DFT results

r2SCAN with HSE06 band edges gives Li on Zn's site in MgZn2S3 (Imm2) a photoluminescence linewidth at 300 K for recombination of a conduction-band electron with the defect in charge state 0 of 0.45 eV.
r2SCAN with HSE06 band edges predicts that Cl on O's site in SrAl2O4 (P21) (site 2a at 0.34 0.5 0.33, in the growth that favours it most) has a defect formation energy with EF halfway between the VBM and CBM of 1.18 eV.
r2SCAN+rVV10 with HSE06 band edges predicts that the As_Se defect in Sr2Si2Se5 (No. 14) (4e site (0.09, 0.08, 0.94)) has a 0–0 transition energy for electron capture starting from charge state 0 of 1.91 eV, a Franck-Condon shift dFC for capture of an electron by a center of charge 0 of 0.43 eV, a mean phonon energy ħω for electron capture at q = 0 of 29 meV, a lower limit of the Huang-Rhys parameter for electron capture at q = 0 of 14.7, a classical ΔEb for nonradiative electron capture at charge 0 of 1.26 eV and an emission peak energy for radiative electron capture in charge state 0 of 1.48 eV.
HSE predicts that CuAu-I ordered InGaAs2 (112) (No. 115) (top layer As, then InGa, from the bulk band edges) has an electron affinity (EA) of 4.45 eV.
HSE predicts that the F_O-F_O associate in IGZO (InGaZnO4) (No. 10) (chemically ordered alloy) has a binding energy (isolated defects minus complex) for EF at the VBM of -0.25 eV, a binding energy (isolated defects minus complex) for EF at midgap of -0.25 eV, a binding energy (isolated defects minus complex) for EF at the CBM of -0.25 eV and a binding energy (isolated defects minus complex) for neutral defects of -0.25 eV.
r²SCAN gives Sc2IrO6 (001) (No. 136) (top layer Sc, then 2 O) a calculated surface bandgap Eg of 0.34 eV.
r²SCAN gives Th2Tl (211) (No. 140) (top layer Tl, then Th) a tensile surface stress τ averaged over in-plane directions of 1.3 N/m.
r2SCAN on a learned potential's paths predicts that Ba migration by the vacancy mechanism in Ba2Mn2OSe2F2 (I4/mmm) (charge: 2, path: the easiest) has an Em of 1.71 eV.
r²SCAN gives α-PbO2-type zinc fluoride (010) (top layer 2 F, then Zn) a F surface-atom displacement along the outward normal, referenced to the slab center of -0.01 angstrom.
r2SCAN with HSE06 band edges gives the V_O defect in Ge3O4 (No. 135) (Wyckoff site 8g, x = 0.33, y = 0.83, z = 0.25, growth conditions minimizing the defect's E_form) (remark: further charges may be stable) a charge-state +2 formation energy (EF at the VB maximum) of 0.02 eV, a charge-state +1 formation energy (EF at the VB maximum) of 0.64 eV, a charge-state 0 formation energy (EF at the VB maximum) of 1.75 eV, a charge-state -1 formation energy (EF at the VB maximum) of 3.90 eV and a charge-state -2 formation energy (EF at the VB maximum) of 6.17 eV.
r2SCAN+rVV10 with HSE06 band edges predicts that the La_Sr defect in SrLaSbTe (No. 160) (defect formation energy minimized over growth conditions) has a defect formation energy with EF halfway between the VBM and CBM of -0.46 eV.
r2SCAN with HSE06 band edges gives the H_i defect in Ca2ZnO3 (No. 36) (defect formation energy minimized over growth conditions) a charge-state +1 formation energy (EF at the VB maximum) of -1.66 eV and a charge-state -1 formation energy (EF at the VB maximum) of 4.88 eV.
r2SCAN with HSE06 band edges gives the In_Ra defect in Ra2In2O5 (No. 46) (defect formation energy minimized over growth conditions) a charge-state +1 formation energy (EF at the VB maximum) of -0.36 eV and a charge-state 0 formation energy (EF at the VB maximum) of 1.51 eV.
r2SCAN+rVV10 predicts that the V_In^{0} defect in InSb2Te4 (No. 166) (In-rich) has a ΔEf of 0.32 eV.
r2SCAN with HSE06 band edges gives the Hf_i defect in Ca2Hf7O16 (No. 148) (defect formation energy minimized over growth conditions) a charge-state +4 formation energy (EF at the VB maximum) of -11.10 eV, a charge-state +3 formation energy (EF at the VB maximum) of -7.66 eV, a charge-state +2 formation energy (EF at the VB maximum) of -3.74 eV and a charge-state +1 formation energy (EF at the VB maximum) of 0.57 eV.
r2SCAN with HSE06 band edges predicts that the Fe_Cu defect in Cu2WO4 (No. 2) (Wyckoff position 2i (0.22, 0.7, 0.4), at the chemical potential limit that most favours the defect) has a charge-state +2 formation energy (EF at the VB maximum) of 0.70 eV, a charge-state +1 formation energy (EF at the VB maximum) of 0.43 eV, a charge-state 0 formation energy (EF at the VB maximum) of 1.98 eV and a charge-state -1 formation energy (EF at the VB maximum) of 4.28 eV.